- monoclinic CaY2IrO6 (P21/c): HSE06 hybrid DFT calculated E_gap 1.59 eV
- orthorhombic Y3Co2Si3 (Cmcm): r2SCAN meta-GGA calculated E_gap 0.00 eV
- monoclinic FeVSe2 (P21/c): HSE06 hybrid DFT calculated E_gap 1.00 eV
- trigonal CrV2Se4S2 (P3m1): HSE06 hybrid DFT calculated E_gap 0.00 eV
- monoclinic Na2Sc3Cl8 (Cm): HSE06 hybrid DFT calculated E_gap 1.51 eV
- monoclinic HfTaN (C2/m): HSE06 hybrid DFT calculated E_gap 0.00 eV
- triclinic Ca(H2PO4)2·H2O (P-1): HSE06 hybrid DFT calculated E_gap 7.54 eV
- tetragonal K2ZnSnTe4 (I-42m): HSE06 hybrid DFT calculated E_gap 1.28 eV
- monoclinic Ti2Ir3Zn2 (C2/m): r2SCAN meta-GGA calculated E_gap 0.00 eV
- tetragonal Cu2GeF6 (P42/mnm): HSE06 hybrid DFT calculated E_gap 1.84 eV
- MnTa2Te6 (C2/m): r2SCAN+rVV10 calculated E_gap 0.00 eV
- YbMgNiH4 (P213): HSE06 hybrid DFT calculated E_gap 2.30 eV
- monoclinic BaCa2MgCl8 (P2/m): r2SCAN+rVV10 calculated E_gap 5.49 eV
- rhombohedral RbAmPo2 (R-3m): HSE06 hybrid DFT calculated E_gap 0.00 eV
- tetragonal Ba5Nd8Mn4O21 (I4/m): HSE06 hybrid DFT (remark: 4f levels left out) calculated E_gap 3.08 eV
- monoclinic C8H6MoO3 (P21/c): HSE06 hybrid DFT calculated E_gap 4.47 eV
- Cu2P8Se3Br2 (Pbcm): r2SCAN+rVV10 calculated E_gap 1.42 eV
- monoclinic Na4TiSe4 (C2/c): r2SCAN+rVV10 calculated E_gap 2.01 eV
- triclinic Yb2CuGe4O12 (P-1): HSE06 hybrid DFT calculated E_gap 4.31 eV
- YMg14Zr (P-6m2): r2SCAN meta-GGA calculated E_gap 0.00 eV
- Dy3CuGeS7 (P63): HSE06 hybrid DFT (remark: 4f levels left out) calculated E_gap 2.85 eV
- Rb2K2OI2 (I4/mmm): HSE06 hybrid DFT calculated E_gap 2.44 eV
- trigonal MgCoF6 (P-31c): HSE06 hybrid DFT calculated E_gap 3.53 eV
- trigonal Rb3NaZn2H8 (P-3m1): HSE06 hybrid DFT calculated E_gap 4.96 eV